Simulation summary

| crystal | space group | system | functional | result |
|---|---|---|---|---|
| intermetallic Mg3Pt | P63cm | - | r2SCAN | calculated band-gap energy 0.00 eV |
| Cu3Ga3Te4Se2 | C2 | - | HSE06 | calculated Eg^dir 1.30 eV; calculated band gap including spin-orbit coupling 1.10 eV |
| AlTi2O5 | Cmcm | - | r2SCANh | calculated Eg^dir 1.08 eV; crystallographic density Dx 3.91 g/cm³; energy above the convex hull of competing phases 34 meV/atom |
| titanium vanadium oxide Ti3VO8 | C222 | (111) surface | r2SCAN+U+rVV10 | γ_surf 0.88 J/m^2 |